Calculated properties

Calculations on C20H8Br2Mn2O8S2 (P-1) with rVV10 yield a min. optical phonon freq. at Γ (imag. as negative) of 41.95 cm⁻¹.

Calculations on BaIn₂O₄ (P2₁/m) with revTPSS yield a hole effective mass (harmonic mean over directions) of 1.435 m₀.